1. diamond cubic Si in Fd-3m, vacancy of Si next to interstitial O, charge +1, spin 1/2, about C2v symmetry, nucleus: Si with 4 Si at 2.36 Å, 5.74 Å from the atom with the most spin, mean of 4 alike: hybrid DFT (HSE06) (remark: the isotropic part lacks core polarization) ²⁹Si HFC Axx (principal value of smallest magnitude) -10.4 MHz, ²⁹Si hyperfine parameter A2 (principal values ordered by magnitude) -10.7 MHz, largest-magnitude principal component of A(²⁹Si) -14.7 MHz